First-principles data

## HfTi3Si4 in Pm, #6, biaxial ε∥ = +1%, (001) plane
SevenNet-0 (machine-learned potential) results
strain energy per atom: 1.994 meV atom⁻¹
⟨σ∥⟩ (tension positive): 2.057 GPa